Computed values

C₁₁H₁₁NO₄ (space group P1̄) was studied in r2SCAN+rVV10 shifted to the HSE06 gap, where its E_onset (direct absorption, α = 1/μm) equals 3.01 eV, its computed absorption edge offset above Eg equals 0.01 eV, its E_onset (direct absorption, α = 10/μm) equals 3.64 eV, its absorption coefficient at 589 nm from direct transitions equals 0.00 per μm and its ideal solar conversion efficiency of a 0.5 micron thick PV cell without phonon-assisted absorption equals 4.3 %.
Within r2SCAN shifted to the HSE06 gap, Lu₆SeO₁₂ (space group R3̄) is found to have an E_onset (direct absorption, α = 1/μm) of 3.94 eV, a computed absorption edge offset above Eg of 0.30 eV, an E_onset (direct absorption, α = 10/μm) of 5.67 eV, an absorption coefficient at 589 nm from direct transitions of 0.00 per μm and an ideal solar conversion efficiency of a 0.5 micron thick PV cell without phonon-assisted absorption of 0.2 %.
RbNdBeF₆ (space group P2₁/m) was studied in r2SCAN shifted to the HSE06 gap (remark: 4f levels left out), where its E_onset (direct absorption, α = 1/μm) equals 9.78 eV, its computed absorption edge offset above Eg equals 0.18 eV, its E_onset (direct absorption, α = 10/μm) equals 10.28 eV, its absorption coefficient at 589 nm from direct transitions equals 0.00 per μm and its ideal solar conversion efficiency of a 0.5 micron thick PV cell without phonon-assisted absorption equals 0.0 %.
Within r2SCAN+rVV10 shifted to the HSE06 gap, lutetium chloride (space group R3̄) is found to have an E_onset (direct absorption, α = 1/μm) of 6.59 eV, a computed absorption edge offset above Eg of 0.30 eV, an E_onset (direct absorption, α = 10/μm) of 6.79 eV, an absorption coefficient at 589 nm from direct transitions of 0.00 per μm and an ideal solar conversion efficiency of a 0.5 micron thick PV cell without phonon-assisted absorption of 0.0 %.
Within r2SCAN+U+rVV10 shifted to the HSE06 gap, Cs2CrVBr6 (space group C2/m) is found to have an E_onset (direct absorption, α = 1/μm) of 2.89 eV, a computed absorption edge offset above Eg of 0.04 eV, an E_onset (direct absorption, α = 10/μm) of 5.40 eV, an absorption coefficient at 589 nm from direct transitions of 0.00 per μm and an ideal solar conversion efficiency of a 0.5 micron thick PV cell without phonon-assisted absorption of 2.1 %.
Within r2SCAN+rVV10 shifted to the HSE06 gap, AuGeF6 (space group P-1) is found to have an E_onset (direct absorption, α = 1/μm) of 3.22 eV, a computed absorption edge offset above Eg of 0.04 eV, an E_onset (direct absorption, α = 10/μm) of 3.25 eV, an absorption coefficient at 589 nm from direct transitions of 0.00 per μm and an ideal solar conversion efficiency of a 0.5 micron thick PV cell without phonon-assisted absorption of 1.2 %.
Within r2SCAN+rVV10 shifted to the HSE06 gap, haidingerite (CaHAsO₄·H₂O) is found to have an E_onset (direct absorption, α = 1/μm) of 6.52 eV, a computed absorption edge offset above Eg of 0.24 eV, an E_onset (direct absorption, α = 10/μm) of 7.18 eV, an absorption coefficient at 589 nm from direct transitions of 0.00 per μm and an ideal solar conversion efficiency of a 0.5 micron thick PV cell without phonon-assisted absorption of 0.0 %.
PbCdIn2Cl6 (space group P4mm) was studied in r2SCAN+rVV10 shifted to the HSE06 gap, where its E_onset (direct absorption, α = 1/μm) equals 4.17 eV, its computed absorption edge offset above Eg equals 0.49 eV, its E_onset (direct absorption, α = 10/μm) equals 4.36 eV, its absorption coefficient at 589 nm from direct transitions equals 0.00 per μm and its ideal solar conversion efficiency of a 0.5 micron thick PV cell without phonon-assisted absorption equals 0.0 %.
MgFe₂(PO₄)₂ (space group P1) was studied in r2SCAN+U shifted to the HSE06 gap, where its E_onset (direct absorption, α = 1/μm) equals 3.43 eV, its computed absorption edge offset above Eg equals 0.04 eV, its E_onset (direct absorption, α = 10/μm) equals 6.39 eV, its absorption coefficient at 589 nm from direct transitions equals 0.00 per μm and its ideal solar conversion efficiency of a 0.5 micron thick PV cell without phonon-assisted absorption equals 0.3 %.
PbMnSn₂Cl₈ (space group P1̄) was studied in r2SCAN+U+rVV10 shifted to the HSE06 gap, where its E_onset (direct absorption, α = 1/μm) equals 3.94 eV, its computed absorption edge offset above Eg equals 0.16 eV, its E_onset (direct absorption, α = 10/μm) equals 4.20 eV, its absorption coefficient at 589 nm from direct transitions equals 0.00 per μm and its ideal solar conversion efficiency of a 0.5 micron thick PV cell without phonon-assisted absorption equals 0.1 %.
LiPbPuBr₆ (space group P3̄1c) was studied in r2SCAN+rVV10 shifted to the HSE06 gap, where its E_onset (direct absorption, α = 1/μm) equals 3.57 eV, its computed absorption edge offset above Eg equals 0.28 eV, its E_onset (direct absorption, α = 10/μm) equals 5.22 eV, its absorption coefficient at 589 nm from direct transitions equals 0.00 per μm and its ideal solar conversion efficiency of a 0.5 micron thick PV cell without phonon-assisted absorption equals 0.6 %.
Gd3Al4AmO12 (space group Pm) was studied in r2SCAN shifted to the HSE06 gap, where its E_onset (direct absorption, α = 1/μm) equals 3.61 eV, its computed absorption edge offset above Eg equals 0.34 eV, its E_onset (direct absorption, α = 10/μm) equals 3.66 eV, its absorption coefficient at 589 nm from direct transitions equals 0.00 per μm and its ideal solar conversion efficiency of a 0.5 micron thick PV cell without phonon-assisted absorption equals 0.8 %.